Simulation summary

r2SCAN, of the electrons alone, at long wavelengths run on ScGaO3 [Pnma] finished: linear birefringence = 0.059, refractive index (RI) = 2.121
r2SCAN, of the electrons alone, at long wavelengths run on Mg3Nb2O8 [C2/m] finished: linear birefringence = 0.045, refractive index (RI) = 1.859
HSE06, of the electrons alone, at long wavelengths run on Sr2MoO5 [#1] finished: linear birefringence = 0.061, refractive index (RI) = 1.786
r2SCAN, of the electrons alone, at long wavelengths run on Ca2DyNbO6 [#7] finished: linear birefringence = 0.060, refractive index (RI) = 2.040
r2SCAN, of the electrons alone, at long wavelengths run on Hf3SnO8 [#13] finished: linear birefringence = 0.062, refractive index (RI) = 2.075
PBEsol+U, of the electrons alone, at long wavelengths run on La2MgIrO6 [#14] finished: linear birefringence = 0.322, refractive index (RI) = 2.562
r2SCAN, of the electrons alone, at long wavelengths run on BiAlO3 [R-3] finished: linear birefringence = 0.061, refractive index (RI) = 1.948
HSE06, of the electrons alone, at long wavelengths run on SrSO4 [#14] finished: linear birefringence = 0.009, refractive index (RI) = 1.605; vs experiment: SrSO4 (celestine, Pnma): size of the birefringence 0.009 (at 589 nm, gamma minus alpha); SrSO4 (orthorhombic): refractive index 1.622 (single value listed)
HSE06, on the structure from r2SCAN, of the electrons alone, at long wavelengths run on GdTaO4 [P21/c] finished: linear birefringence = 0.047, refractive index (RI) = 2.096
r2SCAN, of the electrons alone, at long wavelengths run on Sr5LaAlHf3Ge2O18 [#8] finished: linear birefringence = 0.012, refractive index (RI) = 2.017
r2SCAN+U, of the electrons alone, at long wavelengths run on BaMoO4 [#62] finished: linear birefringence = 0.014, refractive index (RI) = 1.804
HSE06, of the electrons alone, at long wavelengths run on GdLuGaAlO6 [#88] finished: linear birefringence = 0.009, refractive index (RI) = 1.891